bare, step-free MnP-type PtSi(100) surface with Si as the terminating layer, slab cut with (Pt) as the second layer, 0.96 Å beneath the top one, primitive surface mesh; DFT (r2SCAN); outermost interlayer spacing change (+ expansion, − contraction) -7.7 %
SiI on the Si-terminated (111) surface of NiSi2; RPBE//rev-vdW-DF2 (remark: the same calculation in rev-vdW-DF2 missed its lab check); formation energy relative to SiH4(g), HI(g) and H2(g) -0.55 eV
single GeSe sheet adopting the SnS crystal structure, at +4% strain along the armchair axis with the other axis held, uniform polarization reversal at fixed lattice, at the transition state; r2SCAN+rVV10 (remark: not checked against measurements); shortest Ge-Se bond distance (Ge coordination number 5) 2.46 Å; maximum Ge–Se bond length for Ge with coordination number 5 3.54 Å
F⁻ formation by electron impact on gas-phase SF5Br (ion-pair channel, with SF4Br⁺ left as a weakly bound complex); r2SCAN-D4//ωB97X-D3(BJ) (remark: not checked against measurements); 0 K thermochemical threshold energy 9.87 eV
interstitial H in amorphous In-Ga-Zn oxide (In:Ga:Zn = 1:2:1), 171-atom sample no. 6; r2SCAN + transition-state theory (remark: a learned potential made the glass; not checked against measurements); ratio of proton to deuteron diffusion coefficients at 100 °C 3.1; ratio of proton to deuteron diffusion coefficients at 200 °C 2.4; ratio of proton to deuteron diffusion coefficients at 300 °C 2.0; ratio of proton to deuteron diffusion coefficients at 400 °C 1.8
amorphous oxide of In and Ga in the atomic ratio 3:1, O atom (bonded to 4 In; 3.21 Å from the defect) at interstitial H (charge +1; as a hydroxyl; nearest metals In at 2.6 Å, In at 2.7 Å, In at 2.8 Å, Ga at 2.9 Å and In at 3.5 Å); DFT (r2SCAN) (remark: not checked against measurements; a learned potential made the glass; without the cell's charged background, about 0.2 eV higher per unit of positive charge; with the core hole its sign may differ); O 1s BE shift (initial state only) vs. mean O BE of the defect-free film 0.31 eV; initial-state oxygen 1s core-electron binding energy minus that of the same atom without the defect 0.10 eV
C at the coincidence interface between Ru(0001) and bcc Ta(110), interfacial solute density of one atom per 0.76 nm², 6:5 surface cells in coincidence at 19.5°, tantalum layer strained by 0.2% and -1.8%; DFT (r2SCAN) (remark: this method missed its lab check; an idealized interface, with no sites tried inside the Ta; the conductor would break within itself first); Rice-Wang embrittlement energy per solute atom, signed negative for embrittlers and positive for cohesion enhancers, solute ending up on the Ru fracture surface 0.12 eV; areal change in interface separation energy caused by the solute, solute left on the Ru surface 0.03 J/m²
reaction 1.321 TaSi2(s) + TaCl5(g) → 0.4643 Ta5Si3(s) + 5/4 SiCl4(g); optB88-vdW//rev-vdW-DF2 (remark: this method missed its lab check, putting depositions too far uphill); reaction energy from total electronic energies -0.13 eV; Gibbs free energy of reaction at 200 °C and 1 bar partial pressure of each gas -0.20 eV; Gibbs free energy of reaction at 300 °C and 1 bar partial pressure of each gas -0.21 eV; Gibbs free energy of reaction at 400 °C and 1 bar partial pressure of each gas -0.22 eV
(2×1) Si(100) with F on every dimer atom, one each, etch step (*Ge)2(*SiF)SiF → the surface without it + SiF2(g) (SiF2 leaving, with its neighbour's F; Ge in place of two of the site's Si neighbours), 1.18 nm² supercell; HSE06-D3(BJ)//r2SCAN+rVV10 (remark: r2SCAN+rVV10 missed its lab check on desorption; for the first to leave a perfect terrace); ΔEr for forming the separated products 4.61 eV
the gas-phase reaction W(C2Me2)(CO)5 → W(CO)5 + butyne, C2Me2: 2-butyne, butyne: 2-butyne; PBE0-D3(BJ) (remark: this method missed its lab check); bond dissociation energy at 298 K (as an enthalpy) 130.9 kJ mol⁻¹; ΔrS(298 K, 1 bar) 159 J/(mol K)
non-crystalline InGaZnO4 formed by cooling at 270 kelvin per picosecond, Ga atom (bonded to 4 O; 3.48 Å from the defect) at interstitial H (charge -1; as a hydroxyl; nearest metals Ga at 2.2 Å, In at 2.6 Å, In at 2.6 Å, Zn at 2.9 Å and In at 3.4 Å); DFT (r2SCAN) (remark: such values missed their lab check; a learned potential made the glass; it may ionize in a larger cell; metals trap two of the electrons, and in HSE06 such forms are almost never as stable as charge +1); ⁷¹Ga quadrupolar coupling constant C_Q -9.2 MHz; asymmetry parameter η of the electric field gradient tensor 0.83
clean NiAl(110), N atom (bonded to 3 C, and to Al of the surface) of intact adsorbed NMe3, at a coverage of 1.08/nm²; r2SCAN+rVV10; internuclear distance of the nitrogen-carbon bond 1.48 Å; N–Al bond length to the surface 2.20 Å; height above the topmost non-hydrogen atom of the adsorbate-free surface 2.5 Å
MoP (P-6m2, no. 187), freestanding 1.11 nm (0001) film, 7 atomic layers, Mo-terminated on both sides, ordered H adlayer of 5.5 atoms/nm² on the top surface, T = 300 K, transport along [1-100]; PBEsol + non-self-consistent spin-orbit coupling on rescaled r2SCAN geometries (remark: not checked against measurements); ballistic conductance per unit width at E − EF = -0.2 eV 9.92 G₀/nm; ballistic conductance per unit width at E − EF = -0.1 eV 10.2 G₀/nm; ballistic conductance per unit width at E − EF = +0.1 eV 8.98 G₀/nm; ballistic conductance per unit width at E − EF = +0.2 eV 8.38 G₀/nm
β-Si3N4(0001) surface with 6.0 NH2/nm² and 6.0 NH/nm², reaction N-WF5* + NH3 → N-WF4(NH2)* + HF (co-reactant's ligand exchange; following N-H* + WF6 → N-WF5* + HF; the grafted W is bonded to one N of the surface; one surface proton has also moved), 1.50 nm² supercell; HSE06-D3(BJ)//r2SCAN+rVV10 (remark: r2SCAN+rVV10 missed its lab check on barriers); activation barrier relative to the adsorbed state 0.79 eV; relative energy of the transition state (zero = separated reactants) 0.37 eV; reverse reaction barrier relative to the adsorbed product state 0.30 eV; Ea,overall incl. desorption (largest energy increase from any state to a later one) 1.01 eV
a free-standing (110) film of 4 cation layers cut from rutile (P42/mnm) TiO2, 2×1 cell, with 2 HF taken up on each face per 38 Å² cell; r2SCAN+rVV10 (remark: not checked against measurements); mean cation q_Bader (cation layer 1 from the surface, two-face average) 2.36 e; mean cation q_Bader (cation layer 2 from the surface, two-face average) 2.36 e
AlCl3 adsorbed on bare tetragonal SrTiO3(001), SrO-ended, coverage 0.83 per nm², intact; r2SCAN+rVV10 (remark: not checked against measurements; the real surface's reconstruction is left out); adsorption energy relative to ½ Al2Cl6 -3.78 eV
Ga2NiSc (Cmcm, no. 63), relaxed using the r2SCAN functional, a the shortest axis and b the longest; hybrid DFT (HSE06); vF (Fermi-surface average) 6.70 ×10⁵ m/s
gaseous IrHCl3⁺, singlet, cation of: trichlorohydridoiridium; ωB97X-D3(BJ); Ir–H distance 1.519 Å; Ir–Cl distance (center to ligand) 2.128 Å; Cl–Ir–Cl angle 120 degrees; Cl–Ir–H valence angle 93 degrees
gaseous SbH2F, name: fluorodihydridoantimony; ωB97X-D3(BJ); vibrational wavenumber in the harmonic approximation (mode 1 out of 6, lowest first) 615 cm-1; vibrational wavenumber in the harmonic approximation (mode 2 out of 6, lowest first) 654 cm-1; vibrational wavenumber in the harmonic approximation (mode 3 out of 6, lowest first) 689 cm-1; vibrational wavenumber in the harmonic approximation (mode 4 out of 6, lowest first) 874 cm-1; vibrational wavenumber in the harmonic approximation (mode 5 out of 6, lowest first) 2000 cm-1; vibrational wavenumber in the harmonic approximation (mode 6 out of 6, lowest first) 2001 cm-1
H⁻ formation via the gas-phase ion-pair process AuH + e → H⁻ + Au⁺ + e; r2SCAN-D4//ωB97X-D3(BJ) (remark: not checked against measurements); 0 K thermochemical threshold energy 12.14 eV
Mo(Ag) Σ3 (111)/[1-10] symmetric tilt grain boundary, bcc Mo host with Ag at the boundary, A = 0.69 nm² per solute; RPBE (remark: only its sign in r2SCAN was checked against measurements); free-surface minus interface segregation energy per solute atom (Rice-Wang, negative = embrittling), with the solute at its as-cleaved surface site -0.97 eV
gas-phase formation of MoH(O)2I and SiHCl2I from MoO2I2 and SiH2Cl2 via ligand exchange; CCSD(T)//ωB97X-D3(BJ) (remark: not checked against measurements); heat of reaction ΔH at 298 K 65.5 kJ mol⁻¹
the gas-phase reaction WOBr → WBr + O; CCSD(T)//PBE0-D3(BJ) (remark: not checked against measurements); ΔH_rxn at 298 K 731.2 kJ mol⁻¹
the aqueous cleavage of the Ge-O bond of GeH(GeH3)2-OH (a cluster model of germanium) by HF with H3O⁺, 3 further explicit waters, etchant at 1 mol/L, its parts already together, associative path; PBE0-D3(BJ)/SMD//B3LYP-D4 (remark: this method missed its lab check; the change with temperature is unreliable; rough, as its top isn't a saddle); log10 of the Eyring rate constant per bond (s⁻¹) at 80 °C and 1 M preassociated etchant 8.9